Calculated properties

1. tetragonal InPbTe2 (P4/mmm): r2SCAN meta-GGA density 7.294 g/cm³, mean distance to the nearest neighbour 3.201 Å, lattice constant a 4.527 Å, lattice constant c 6.412 Å, mean distance from the Pb site to its 6 nearest neighbours 3.203 Å
2. orthorhombic Cu3Ta13 (Amm2): r2SCAN meta-GGA density 15.53 g/cm³, mean distance to the nearest neighbour 2.753 Å, lattice constant a 6.615 Å, lattice constant b 9.103 Å, lattice constant c 9.030 Å, mean distance from the Ta site to its first shell of neighbours 2.937 Å
3. orthorhombic BaSr3O3 (Ima2): HSE06 hybrid DFT density 3.840 g/cm³, mean distance to the nearest neighbour 2.442 Å, lattice constant a 8.213 Å, lattice constant b 8.158 Å, lattice constant c 11.57 Å
4. Nb2Ir3 (I4/mmm): r2SCAN meta-GGA density 15.72 g/cm³, mean distance to the nearest neighbour 2.683 Å, lattice constant a 3.341 Å, lattice constant c 14.43 Å, mean distance from the Ir site to its 14 nearest neighbours 2.949 Å
5. AuAgIn2 (P3m1): DFT (PBEsol) density 10.74 g/cm³, mean distance to the nearest neighbour 2.841 Å, lattice constant a 3.231 Å, lattice constant c 9.140 Å, mean distance from the Ag site to its 6 nearest neighbours 2.856 Å
6. hexagonal RuS2 (P6_3/mmc): r2SCAN+D3(BJ) density 5.166 g/cm³, mean distance to the nearest neighbour 2.365 Å, lattice constant a 3.288 Å, lattice constant c 11.34 Å, shortest distance from Ru to another atom 2.365 Å [measured: RuS2 (phase not stated): density = 6.14 g/cm³ (powder, black precipitate from aqueous solution)]
7. LiVO3 (R-3): HSE06 hybrid DFT density 3.630 g/cm³, mean distance to the nearest neighbour 1.777 Å, lattice constant a 4.881 Å, lattice constant c 14.08 Å, mean distance from the Li site to its 6 nearest neighbours 2.132 Å [measured: LiVO3 (monoclinic, C2/c): density = 3.0005 g/cm³]
8. triclinic Pd2Co13 (P-1): r2SCAN meta-GGA density 9.480 g/cm³, mean distance to the nearest neighbour 2.456 Å, lattice constant a 5.614 Å, lattice constant b 5.691 Å, lattice constant c 6.185 Å, mean distance from the Co site to its 12 nearest neighbours 2.523 Å
9. tetragonal P (P4_2/mnm): r2SCAN+D3(BJ) density 2.816 g/cm³, mean distance to the nearest neighbour 2.048 Å, lattice constant a 3.511 Å, mean distance from the P site to its first shell of neighbours 2.048 Å [measured: P (α white, I-43m): density = 1.83 g/cm³ (293 K)]
10. monoclinic CaPdAgSn2 (C2): r2SCAN meta-GGA density 6.845 g/cm³, mean distance to the nearest neighbour 2.792 Å, lattice constant a 6.280 Å, lattice constant b 21.32 Å, lattice constant c 5.972 Å, β of the conventional cell 116.5 °
11. cubic Ge2TiSnO6 (Fm-3m): r2SCAN meta-GGA density 5.546 g/cm³, mean distance to the nearest neighbour 2.106 Å, lattice constant a 7.875 Å, mean distance from the Ge site to its 12 nearest neighbours 2.785 Å
12. tetragonal Ta5WCo4 (P4/mmm): r2SCAN meta-GGA (remark: doubtful: a missing or small moment may come from starting with too little spin, or none) density 15.10 g/cm³, mean distance to the nearest neighbour 2.659 Å, lattice constant a 3.173 Å, lattice constant c 14.47 Å, mean distance from the Co site to its 8 nearest neighbours 2.653 Å
13. orthorhombic Ti2Ta3Hf3 (Immm): r2SCAN meta-GGA density 12.64 g/cm³, mean distance to the nearest neighbour 2.852 Å, lattice constant a 3.432 Å, lattice constant b 4.768 Å, lattice constant c 18.84 Å, mean distance from the Hf site to its 8 nearest neighbours 2.951 Å
14. trigonal SnPb3STe3 (P3m1): DFT (PBEsol) density 6.180 g/cm³, mean distance to the nearest neighbour 3.019 Å, lattice constant a 5.332 Å, lattice constant c 12.61 Å, mean distance from the Pb site to its 4 nearest neighbours 3.066 Å
15. tetragonal LiCa2AlSe4 (I-4): HSE06 hybrid DFT density 3.091 g/cm³, mean distance to the nearest neighbour 2.536 Å, lattice constant a 6.258 Å, lattice constant c 11.79 Å, mean distance from the Ca site to its 4 nearest neighbours 2.850 Å
16. tetragonal Ti10Mn8FeCo (I4/mmm): DFT (PBEsol) density 6.787 g/cm³, mean distance to the nearest neighbour 2.535 Å, lattice constant a 4.150 Å, lattice constant c 29.35 Å, mean distance from the Co site to its 8 nearest neighbours 2.552 Å
17. monoclinic SOI2 (P2_1/m): r2SCAN+D3(BJ) density 4.095 g/cm³, mean distance to the nearest neighbour 2.004 Å, lattice constant a 4.243 Å, lattice constant b 13.18 Å, lattice constant c 4.398 Å, β of the conventional cell 95.30 °
18. CsCl-type NiHf: r2SCAN meta-GGA density 12.55 g/cm³, mean distance to the nearest neighbour 2.731 Å, lattice constant a 3.154 Å, shortest distance from Ni to another atom 2.731 Å
19. Nb4TiC4 (I4/m): r2SCAN meta-GGA density 7.029 g/cm³, mean distance to the nearest neighbour 2.094 Å, lattice constant a 7.020 Å, lattice constant c 4.482 Å, mean distance from the Ti site to its 4 nearest neighbours 2.181 Å
20. orthorhombic SO2 (Fdd2): DFT (PBEsol) density 1.724 g/cm³, mean distance to the nearest neighbour 1.449 Å, lattice constant a 10.01 Å, lattice constant b 11.93 Å, lattice constant c 4.134 Å, mean distance from the S site to its 4 nearest neighbours 2.098 Å [measured: SO2 (phase not stated): density = 1.928 g/cm³ (82 K)]
21. hexagonal FeSn8 (P-62m): r2SCAN meta-GGA density 7.395 g/cm³, mean distance to the nearest neighbour 2.839 Å, lattice constant a 7.997 Å, lattice constant c 4.077 Å, mean distance from the Fe site to its 9 nearest neighbours 2.745 Å
22. tetragonal BaIn6Al2 (P4/mmm): r2SCAN meta-GGA density 6.091 g/cm³, mean distance to the nearest neighbour 3.020 Å
23. monoclinic CoBiS3 (C2/m): r2SCAN+rVV10 density 5.529 g/cm³, mean distance to the nearest neighbour 2.312 Å, lattice constant a 6.025 Å, lattice constant b 10.31 Å, lattice constant c 7.475 Å, β of the conventional cell 109.6 °
24. rhombohedral MgAl2GeO6 (R3): HSE06 hybrid DFT density 4.555 g/cm³, mean distance to the nearest neighbour 1.871 Å, lattice constant a 4.858 Å, lattice constant c 13.21 Å, mean distance from the Ge site to its 6 nearest neighbours 1.899 Å